Computed values

Ba3HfZr2O9 (space group Cmmm), -1% biaxial strain in the (001) plane by DFT (PBE) -> atomic volume 14.9 Å³ per atom
ZnHgFeCr (space group P4mm), at 2 GPa by RPBE (remark: not the ground state; doubtful: it relaxed to a cell whose proportions differ from the given one's by over 8%) -> atomic volume 16.0 Å³ per atom
ordered Ta₀.₅Nb₀.₅C (space group P4/mmm), under biaxial strain of +1% in the (110) plane by PET-OMat-S (machine-learned potential) -> atomic volume 11.5 Å³ per atom
ScLuY₂O₆ (space group P6̄m2) by DFT (PBEsol) -> atomic volume 13.9 Å³ per atom